Formula & Case & Theory & Remark & Average length of the stretching bonds [angstrom] \\
\hline
alpha-cristobalite SiO$_{2}$ (101) surface carrying 4.9 × 10¹⁴ single silanols/cm² & band of the Si-O stretch of O bonded to Hf and Si (mixed with the Hf-O stretch of O bonded to Hf and Si; one mode per cell) at the reacting site after the step Hf-O-H* + ZnEt2 → Hf-O-ZnEt* + C2H6 (earlier: HfCl4 binds at O-H and loses Cl as HCl, then H2O replaces the grafted group's Cl with OH, releasing HCl (three times)), cell area 1.6 nm² & GGA-PBEsol & another conformer than in r2SCAN+rVV10; the product may have lower forms & 1.621 \\
otherwise H-covered Si(001)-2×1 & band of the Ge-B stretch of BH2 bonded to Ge and Si (mixed with the Si-B stretch of BH2 bonded to Ge and Si; one mode per cell) at the reacting site after the step B2H6(g) → BH3* + BH3(g) (at the two atoms of one dimer (bare Si and bare Ge)), 2.4 nm² cell & GGA-PBEsol & the product may have lower forms & 2.110 \\
a-InGaZnO$_{4}$ surface at a coverage of 6.9 OH/nm² & band of the Ga-O stretch of OH bonded to Ga (one mode per cell) at the reacting site before the step O-H* + O-Si(SiCl3)Cl2* → (O)2Si(SiCl3)Cl* + HCl (earlier: Si2Cl6 binds at O-H and loses Cl as HCl; SiCl3 = trichlorosilyl), cell area 1.2 nm² & rev-vdW-DF2 & one small patch, and a learned potential made the glass & 1.838 \\
Ru(0001) (clean) & band of the Mo-O stretch of O bonded to Mo and Ru (one mode per cell) at the reacting site after the step MoO2Cl* → MoO2* + Cl* (earlier: MoO2Cl2 dissociates at its bond to Cl), cell area 1.0 nm² & rev-vdW-DF2 & the product may have lower forms & 1.816 \\
β-Si3N4(10-10) with 4.5 NH2 and 4.5 NH per nm² & band of the C-H stretch of CH3 bonded to N (the lower in wavenumber of 2 such; 3 modes per cell) at the reacting site after the step N-H* + Hf(NMe2)4 → N-Hf(NMe2)3* + HNMe2, 1.3 nm² cell & rev-vdW-DF2 & the product may have lower forms & 1.115 \\
hydroxylated monoclinic HfO2(001), with 7.6 bridging OH per nm² & band of the O-H stretch of weakly hydrogen-bonded OH bonded to two Hf (one mode per cell) at the reacting site after the step O-H* + MoO2Cl2 → O-MoO2Cl* + HCl, 1.1 nm² cell & rev-vdW-DF2 & the product may have lower forms & 0.975 \\